Computed values

formula, case, method, remark, BE(Ru 3d5/2) relative to the Fermi edge with single-line experimental calibration [eV], binding energy offset of the ruthenium 3d5/2 photoemission peak from the substrate's own peak [eV]
O(2×2)/Ru(0001) surface with hcp-site O at 1/4 ML coverage, "surface Ru atom (bonded to 9 Ru, and to Si of the adsorbate; 1.2 Å below the adsorbate-free surface's top heavy atom) beside reacted Si(nPr)Cl3 (split into C3H7ClSi (on O and Ru) and 2 × Cl (on Ru)), adsorbed at an areal density of 0.99/nm²", PBEsol ΔSCF on r2SCAN+rVV10 geometries, "its lab check passed, but had no case like this; other products may be lower", 279.66, -0.33